Within r2SCAN on r2SCAN+rVV10 geometries, a surface Al atom (bonded to 5 O, and to O of the adsorbate; 2.0 Å below the adsorbate-free surface's top heavy atom) beside intact adsorbed iPrOH on amorphous Al2O3 bearing 7.2 OH groups per square nanometer (surface concentration Γ = 0.90 nm⁻²) (remark: one small patch, and a learned potential made the glass; the surface is metastable, as it has a lower form) is found to have a Bader charge of Al (ground state) of 2.52 e and a Bader charge of Al (with the core hole, counting its charge) of 2.98 e.